Simulation summary

Task: estimate the transition-state theory on r2SCAN+rVV10 result for H2O adsorbed on a full inhibitor layer of bis(dimethylamino)dimethylsilane (bound by SiMe2(NMe2)2 + H* → SiC4H12N* + C2H7N; 2.1 per nm²) on amorphous SiO2 surface with an OH density of 4.1 nm⁻² (1.45 nm² supercell) (remark: this method missed its lab check on layers' densities and losses; one patch of a glass that a learned potential made; the slab has a lower form).
Answer: Arrhenius activation energy of molecular desorption (250 °C) 0.66 eV, log10 of the prefactor of molecular desorption in s⁻¹ (250 °C) 17.0, log10 of the rate constant of molecular desorption in s⁻¹ (150 °C) 9.2, log10 of the rate constant of molecular desorption in s⁻¹ (250 °C) 10.7, log10 of the rate constant of molecular desorption in s⁻¹ (350 °C) 11.7 and log10 of the rate constant of molecular desorption in s⁻¹ (450 °C) 12.4